formula; case; method; remark; As 3d5/2 relative binding energy (substrate line set to zero) [eV]; initial-state contribution to the substrate-referenced arsenic 3d5/2 binding-energy shift [eV]; As 3d5/2 XPS shift due to final-state effects, measured from the substrate's own peak [eV]
bare GaAs(110); "surface As atom (bonded to 3 Ga, and to Ga of the adsorbate; 0.2 Å below the adsorbate-free surface's top heavy atom) beside reacted GaMe3 (split into C2H6Ga (on As) and CH3 (on Ga)), coverage 0.74 per nm²"; r2SCAN ΔSCF on r2SCAN+rVV10 geometries; "its lab check passed, but had no case like this; other products may be lower"; 0.18; -0.03; 0.21